DFT results

We ran r2SCAN+rVV10 on amorphous 85HfO₂–15TiO₂ (mol%) (remark: a learned potential made the glass) and found that its ε∞ is 4.63 and its static dielectric constant (electronic + ionic) is 21.2.

When amorphous 70SiO₂–20GeO₂–10SrO (mol%) is calculated with r2SCAN+rVV10 (remark: a learned potential made the glass), the ε∞ is 2.37 and the static dielectric constant (electronic + ionic) is 5.43.

When amorphous 60.1SiO₂–18.2Y₂O₃–16.8Al₂O₃–4.9B₂O₃ (mol%) is calculated with r2SCAN+rVV10 (remark: a learned potential made the glass), the ε∞ is 2.78 and the static dielectric constant (electronic + ionic) is 8.46.

We ran r2SCAN+rVV10 on amorphous Nb35Ti35Zr30 oxide (remark: a learned potential made the glass) and found that its ε∞ is 4.92 and its static dielectric constant (electronic + ionic) is 25.1.

We ran r2SCAN+rVV10 on amorphous 69.8SiO₂–18.3B₂O₃–11.8TiO₂ (mol%) (remark: a learned potential made the glass; the cells have voids) and found that its ε∞ is 2.27 and its static dielectric constant (electronic + ionic) is 4.12.

We ran r2SCAN+rVV10 on amorphous 61.8Bi₂O₃–20Ga₂O₃–18.2PbO (mol%) (remark: a learned potential made the glass) and found that its ε∞ is 4.81 and its static dielectric constant (electronic + ionic) is 23.7.

When amorphous 42.9Nb₂O₅–47.1HfO₂–10TeO₂ (mol%) is calculated with r2SCAN+rVV10 (remark: a learned potential made the glass), the ε∞ is 4.53 and the static dielectric constant (electronic + ionic) is 22.2.

We ran r2SCAN+rVV10 on amorphous 29Al₂O₃–38.7TiO₂–32.3HfO₂ (mol%) (remark: a learned potential made the glass) and found that its ε∞ is 3.99 and its static dielectric constant (electronic + ionic) is 15.2.

When amorphous Ge30S50Te20 is calculated with r2SCAN+rVV10 (remark: a learned potential made the glass), the ε∞ is 6.46 and the static dielectric constant (electronic + ionic) is 9.63.

When amorphous 62.5ZnO–33.3SnO₂–4.2Al₂O₃ (mol%) is calculated with r2SCAN+rVV10 (remark: a learned potential made the glass), the ε∞ is 4.07 and the static dielectric constant (electronic + ionic) is 13.0.

When amorphous Sb35Ag15Se50 is calculated with r2SCAN+rVV10 (remark: a learned potential made the glass), the ε∞ is 14.2 and the static dielectric constant (electronic + ionic) is 35.5.

When amorphous 64.6TiO₂–31.2HfO₂–4.2Ta₂O₅ (mol%) is calculated with r2SCAN+rVV10 (remark: a learned potential made the glass), the ε∞ is 5.03 and the static dielectric constant (electronic + ionic) is 26.4.